First-principles data

Task: estimate the r²SCAN on r²SCAN+rVV10 geometries result for intact adsorbed W(CO)6 on bare (0001) β-Si3N4 (adsorbed at a surface density of 0.67 × 10¹⁴ per cm²) (remark: the surface is metastable, as it has a lower form).
Answer: adsorbate-induced vacuum level shift relative to the adsorbate-free surface 1.14 eV

Q: What does r²SCAN on r²SCAN+rVV10 geometries give for intact adsorbed ClF3 on hydroxylated (0001) surface of wurtzite ZnO with 5.6 bridging OH groups per nm² (adsorbed at a surface density of 0.92 × 10¹⁴ per cm²) (remark: the slab has an unscreened polarization field; partly dissociated, with a bond stretched by over 18%; at best metastable, as a reacted form is lower; a bond of the surface opens)?
A: The adsorbate-induced vacuum level shift relative to the adsorbate-free surface is 1.71 eV.

Task: estimate the r²SCAN on r²SCAN+rVV10 geometries result for the adsorbed product of the step O-H* + O-AlBr2* → (O)2AlBr* + HBr (earlier: AlBr3 monomer binds at O-H and loses Br as HBr) on SiO2 (amorphous, 4.1 surface OH per nm²) (adsorbed at a surface density of 0.69 × 10¹⁴ per cm²) (remark: one small patch, and a learned potential made the glass; the surface is metastable, as it has a lower form; the product may have lower forms).
Answer: adsorbate-induced vacuum level shift relative to the adsorbate-free surface 0.40 eV

Q: What does r²SCAN on r²SCAN+rVV10 geometries give for reacted H2O2 (split into HO2 (on Hf) and H (on O)) on clean monoclinic HfO2(001) surface (adsorbed at a surface density of 0.95 × 10¹⁴ per cm²) (remark: the surface is metastable, as it has a lower form; other products may be lower)?
A: The adsorbate-induced vacuum level shift relative to the adsorbate-free surface is 0.09 eV.